[r2SCAN with HSE06 band edges] 3R-LaCuO₂, F replacing O, in the growth that favours it most: formation energy with Fermi level in mid gap = 1.89 eV
[HSE] Ga4Sb3As [I-42m], (101) surface, ending in half a plane of Sb over Ga, from the bulk band edges: electron affinity = 3.94 eV
[r2SCAN+rVV10 with HSE06 band edges] SrLaSbTe [R3m, #160], Mg replacing La, in the growth that favours it most: formation energy with Fermi level in mid gap = 1.04 eV
[r2SCAN with HSE06 band edges] scandium aluminum carbide ScAl₃C₃ [P6₃/mmc, #194], Al self-interstitial, in the growth that favours it most (remark: further charges may be stable): formation energy with Fermi level in mid gap = 2.22 eV
[r2SCAN with HSE06 band edges] wadeite (K₂ZrSi₃O₉), Si antisite on the Zr site, in the growth that favours it most: formation energy with Fermi level at valence band top (charge +1) = -0.63 eV, formation energy with Fermi level at valence band top (charge 0) = 0.78 eV, formation energy with Fermi level at valence band top (charge -2) = 14.60 eV
[r2SCAN+rVV10] MnRhBi3 [Cmmm]: exfoliation energy = 33.0 meV/Å², exfoliation energy = 120 meV/atom, layer states at Fermi level = 0.46 per eV per atom, layer work function = 3.95 eV, layer thickness between outermost nuclei = 4.40 Å
[HSE] w-aluminum nitride, Zr replacing Al next to Si replacing Al: binding energy (positive if they attract) (Si_Al(+1) + Zr_Al(+1) → Si_Al–Zr_Al(+2)) = -0.48 eV, binding energy (positive if they attract) (Si_Al(+1) + Zr_Al(0) → Si_Al–Zr_Al(+1)) = 0.21 eV, binding energy (positive if they attract) (Si_Al(+1) + Zr_Al(-1) → Si_Al–Zr_Al(0)) = 0.74 eV
[RPA+ on HSE06's orbitals] 4H-silicon carbide, diffusion of the Sn_Si-V_Si complex, charge state -2, unpaired electrons: 2 (remark: The program warned of gap_may_close and lost_moment; this method missed its lab check): migration barrier (within the (0 0 1) plane) = 2.93 eV
[r²SCAN] europium bismuth sulfide Eu₂BiS₄ [Pnma, #62], (101) surface, terminated by Bi over S and Eu: outer atoms move out from slab middle (Bi) = 0.78 Å
[r2SCAN+rVV10 with HSE06 band edges] ordered W₀.₅Mo₀.₅Se₂ [P6̄m2, #187], W vacancy (remark: further charges may be stable): zero phonon line (electron capture at charge 0) = 0.83 eV, relaxation energy (electron capture at charge 0) = 0.08 eV, emission peak if radiative (electron capture at charge 0) = 0.75 eV, emission width at 300 K (electron capture at charge 0) = 0.15 eV
[r²SCAN] strontium scandium sulfide SrSc₂S₄ [Pnma, #62], (001) surface, terminated by S over Sr, from the bulk band edges: electron affinity = 4.06 eV
[HSE] NiSi₃P₄ [I4̄2m, #121], (001) surface, terminated by half a plane of NiSi over 2 P, from the bulk band edges: ionization energy = 4.81 eV
[r²SCAN] Mo0.5Ta1.5B [I4/mcm], random alloy (remark: The cell didn't keep the structure that is given, since the atoms of one kind of site moved 0.24 Å together, so its values are those of a distorted form): volume = 13.2 Å³/atom
[HSE] IGZO [P2/m, #10], In vacancy next to Mg replacing Zn, an ordered alloy (remark: the host may rearrange around Mg_Zn–v_In(0); Mg_Zn–v_In can rearrange into a lower defect; the host may rearrange around v_In(0)): binding energy (positive if they attract) (Fermi level at the valence band's top) = -0.25 eV, binding energy (positive if they attract) (between neutral defects) = -0.25 eV
[PBE0] zircon-type hafnium orthosilicate, P replacing Si next to Al replacing Si (remark: Al_Si–P_Si(-2) has rearranged away from the named sites): binding energy (positive if they attract) (Al_Si(-1) + P_Si(-1) → Al_Si–P_Si(-2)) = -0.17 eV
[DD-RSH-CAM] MgCd2Se2S [Cmc21], S vacancy (remark: further charges may be stable): transition level above valence band (+2/0) = 1.78 eV, transition level below conduction band (+2/0) = 1.35 eV
[r2SCAN with HSE06 band edges] copper scandium gallium oxide Cu₂ScGaO₄ [P3̄m1, #164], O vacancy, site 2d at 1/3 2/3 0.42 (remark: further charges may be stable): emission width at 300 K (electron capture at charge +1) = 0.43 eV
[r2SCAN with HSE06 band edges] inverse spinel magnesium gallate [P4₁22, #91], O self-interstitial, in the growth that favours it most (remark: further charges may be stable): formation energy with Fermi level at valence band top (charge +1) = 2.34 eV, formation energy with Fermi level at valence band top (charge 0) = 3.80 eV, formation energy with Fermi level at valence band top (charge -1) = 7.84 eV, formation energy with Fermi level at valence band top (charge -2) = 11.89 eV
[r2SCAN with HSE06 band edges] Th3P4-type hafnium(IV) nitride, Ce replacing Hf, in equilibrium with the phases into which the crystal would decompose: formation energy with Fermi level at valence band top (charge 0) = 2.24 eV, formation energy with Fermi level at valence band top (charge -1) = 4.20 eV, formation energy with Fermi level at valence band top (charge -2) = 7.11 eV
[r2SCAN+rVV10] ordered SnSe₁.₅S₀.₅ [Pmn2₁, #31]: exfoliation energy = 16.6 meV/Å², exfoliation energy = 68 meV/atom, layer step in vacuum level = 0.13 eV
[r²SCAN] paolovite (Pd₂Sn), (001) surface, terminated by Pd over Sn: surface energy = 1.31 J/m2
[r2SCAN+rVV10] Ba(OH)I [Pnma], (100) surface, ending in I over O, from the bulk band edges: electron affinity = 2.16 eV
[r²SCAN] LiSiB6 [Cmce], (001) surface, ending in LiB2 over B: surface energy = 3.04 J/m2
[r²SCAN] cubic perovskite SrNbO3 [Pm-3m], (210) surface, ending in half a plane of SrO over NbO2: work function = 2.36 eV
[r2SCAN+rVV10] platinum aluminum oxide Pt₃AlO₈ [R3̄m, #166]: net magnetic moment = 0.08 μB/atom
[HSE] monoclinic HfO2 [P21/c], C on O's site next to W on Hf's site (remark: the host may rearrange around C_O–W_Hf(+8); C_O–W_Hf(+8) may not be converged; C_O–W_Hf can rearrange into a lower defect; the host may rearrange around C_O(+6); C_O(+6) may not be converged): binding energy (positive if they attract) (C_O(+6) + W_Hf(+2) → C_O–W_Hf(+8)) = -2.53 eV
[r2SCAN with HSE06 band edges] Sc2(SeO3)3 [P63/m], Zn on Sc's site, in the growth that favours it most: formation energy with Fermi level at valence band top (charge -1) = 3.10 eV
[r²SCAN] zinc-blende boron arsenide, Arᵢ diffusion, charge state 0: migration barrier (in all three dimensions) = 1.81 eV
[HSE] triclinic CaSi₂O₅, P replacing Si, site 2i at 0.37 0.3 0.93: transition level above valence band (+1/-1) = 5.31 eV, transition level below conduction band (+1/-1) = 1.63 eV
[r2SCAN+rVV10] Bi₃TeCl₇ [P3m1, #156]: exfoliation energy = 9.6 meV/Å², exfoliation energy = 50 meV/atom, exfoliation energy from a better stacking = 10.7 meV/Å²
[r2SCAN+rVV10] PaO₂Br [Cmcm, #63]: layer electron affinity = 5.09 eV, layer thickness between outermost nuclei = 7.55 Å, layer strain when freed = 0.0 %, layer spacing in the crystal = 10.12 Å, shortest contact between layers = 3.88 Å
[r2SCAN+rVV10 with HSE06 band edges] BaP₄Te₂ [Pnma, #62], Ge replacing P, site 4c at 0.38 0.25 0.12: zero phonon line (electron capture at charge 0) = 1.37 eV, relaxation energy (electron capture at charge 0) = 0.25 eV, mean phonon energy (electron capture at charge 0) = 16 meV, lower bound on the Huang Rhys factor (electron capture at charge 0) = 16.0, classical barrier to nonradiative capture (electron capture at charge 0) = 1.27 eV, emission peak if radiative (electron capture at charge 0) = 1.12 eV